DFT results

Within r2SCAN-D4//ωB97X-D3(BJ), gaseous Mn(CO)5⁺ (singlet, cation of: pentacarbonylmanganese) is found to have a singlet-to-triplet electronic energy change of 0.67 eV. gaseous Nb(NMe2)4⁻ (singlet, anion of: tetrakis(dimethylamido)niobium) was studied in r2SCAN-D4//ωB97X-D3(BJ) (remark: a ground state's spin is unsure; the ion is at best metastable), where its singlet-to-triplet electronic energy change equals 0.10 eV. Within B2GP-PLYP-D3(BJ)//ωB97X-D3(BJ), gaseous OsO3F⁻ (singlet, anion of: fluorotrioxoosmium) is found to have a singlet-to-triplet electronic energy change of 0.60 eV. Within B2GP-PLYP-D3(BJ)//ωB97X-D3(BJ), gaseous RuOCl3⁻ (singlet, anion of: trichlorooxoruthenium) is found to have a singlet-to-triplet electronic energy change of 0.53 eV. gaseous WCp(CO)2⁺ (singlet, cation of: dicarbonyl(cyclopentadienyl)tungsten) was studied in ωB97M-V//ωB97X-D3(BJ) (remark: a ground state's spin is unsure), where its singlet-to-triplet electronic energy change equals -0.01 eV and its relative electronic energy of the quintet (singlet = 0) equals 0.29 eV. gaseous Ru(CO)(PF3) (name: carbonyl(trifluorophosphine)ruthenium) was studied in r2SCAN-D4//ωB97X-D3(BJ) (remark: a ground state's spin is unsure), where its singlet-to-triplet electronic energy change equals 0.14 eV. Within ωB97M-V//ωB97X-D3(BJ), gaseous TaO(NH2) (name: amidooxotantalum) (remark: spin-contaminated) is found to have a singlet-to-triplet electronic energy change of 0.41 eV. gaseous RuHCl3 (name: trichlorohydridoruthenium) was studied in r2SCAN-D4//ωB97X-D3(BJ) (remark: a ground state's spin is unsure), where its singlet-to-triplet electronic energy change equals -0.04 eV. gaseous AlMe2(AsH3)⁻ (singlet, anion of: (arsine)dimethylaluminium) was studied in PBE0-D3(BJ)//ωB97X-D3(BJ), where its singlet-to-triplet electronic energy change equals 0.32 eV. gaseous LaCl2⁻ (singlet, anion of: lanthanum dichloride) was studied in ωB97M-V//ωB97X-D3(BJ), where its singlet-to-triplet electronic energy change equals 0.40 eV. gaseous HfEtCl (name: chloro(ethyl)hafnium) was studied in ωB97M-V//ωB97X-D3(BJ) (remark: the spin-orbit correction may lower a closed shell slightly too much), where its singlet-to-triplet electronic energy change equals 0.66 eV. Within ωB97M-V//ωB97X-D3(BJ), gaseous Zr(NMe2)2 (name: bis(dimethylamido)zirconium) (remark: a ground state's spin is unsure; spin-contaminated) is found to have a singlet-to-triplet electronic energy change of 0.14 eV. gaseous ScMe2⁻ (singlet, anion of: dimethylscandium) was studied in r2SCAN-D4//ωB97X-D3(BJ), where its singlet-to-triplet electronic energy change equals 0.30 eV. Within ωB97M-V//ωB97X-D3(BJ), gaseous SbF2⁻ (singlet, anion of: antimony difluoride) is found to have a singlet-to-triplet electronic energy change of 0.31 eV. Within r2SCAN-D4//ωB97X-D3(BJ), gaseous Hf(OEt)⁺ (singlet, cation of: ethoxohafnium) is found to have a singlet-to-triplet electronic energy change of 0.23 eV. gaseous Rh(C2H4)⁻ (singlet, anion of: (ethylene)rhodium) was studied in B2GP-PLYP-D3(BJ)//ωB97X-D3(BJ), where its singlet-to-triplet electronic energy change equals 0.14 eV. gaseous IrI3 (name: iridium triiodide) was studied in ωB97M-V//ωB97X-D3(BJ) (remark: a ground state's spin is unsure), where its singlet-to-triplet electronic energy change equals 0.01 eV and its relative electronic energy of the quintet (singlet = 0) equals 0.22 eV. gaseous In(NMe2)2⁺ (singlet, cation of: bis(dimethylamido)indium) was studied in r2SCAN-D4//ωB97X-D3(BJ) (remark: a ground state's spin is unsure), where its singlet-to-triplet electronic energy change equals -0.07 eV. gaseous TaOCl (name: chlorooxotantalum) was studied in PBE0-D3(BJ)//ωB97X-D3(BJ) (remark: a ground state's spin is unsure; lacks the spin-orbit correction), where its singlet-to-triplet electronic energy change equals -0.03 eV. Within PBE0-D3(BJ)//ωB97X-D3(BJ), gaseous IrO2F (name: fluorodioxoiridium) is found to have a singlet-to-triplet electronic energy change of 0.22 eV. Within B2GP-PLYP-D3(BJ)//ωB97X-D3(BJ), gaseous Rh(MeCp)(C2H4) (name: (ethylene)(methylcyclopentadienyl)rhodium) is found to have a singlet-to-triplet electronic energy change of 0.60 eV. Within ωB97M-V//ωB97X-D3(BJ), gaseous TiF3⁻ (singlet, anion of: titanium trifluoride) is found to have a singlet-to-triplet electronic energy change of 0.16 eV. gaseous ReO2Cl (name: chlorodioxorhenium) was studied in PBE0-D3(BJ)//ωB97X-D3(BJ), where its singlet-to-triplet electronic energy change equals 0.28 eV. Within PBE0-D3(BJ)//ωB97X-D3(BJ), gaseous AuBr3 (name: gold tribromide) is found to have a singlet-to-triplet electronic energy change of 0.44 eV. gaseous HfI2 (name: hafnium diiodide) was studied in B2GP-PLYP-D3(BJ)//ωB97X-D3(BJ), where its singlet-to-triplet electronic energy change equals 0.26 eV. gaseous FeH(CO)4⁺ (singlet, cation of: tetracarbonylhydridoiron) was studied in PBE0-D3(BJ)//ωB97X-D3(BJ), where its singlet-to-triplet electronic energy change equals 0.15 eV. Within PBE0-D3(BJ)//ωB97X-D3(BJ), gaseous WO2Cl⁻ (singlet, anion of: chlorodioxotungsten) is found to have a singlet-to-triplet electronic energy change of 0.37 eV. Within r2SCAN-D4//ωB97X-D3(BJ), gaseous Hf(SH)⁺ (singlet, cation of: (sulfanyl)hafnium) is found to have a singlet-to-triplet electronic energy change of 0.11 eV. Within r2SCAN-D4//ωB97X-D3(BJ), gaseous Nb(NtBu)(NEt2)2⁻ (singlet, anion of: (tert-butylimido)bis(diethylamido)niobium) is found to have a singlet-to-triplet electronic energy change of 0.17 eV. gaseous HfCp2F⁻ (singlet, anion of: bis(cyclopentadienyl)fluorohafnium) was studied in PBE0-D3(BJ)//ωB97X-D3(BJ), where its singlet-to-triplet electronic energy change equals 0.29 eV. gaseous HfCp2Br⁻ (singlet, anion of: bromobis(cyclopentadienyl)hafnium) was studied in B2GP-PLYP-D3(BJ)//ωB97X-D3(BJ), where its singlet-to-triplet electronic energy change equals 0.28 eV. Within r2SCAN-D4//ωB97X-D3(BJ), gaseous RuO2 (name: ruthenium dioxide) is found to have a singlet-to-triplet electronic energy change of 0.05 eV.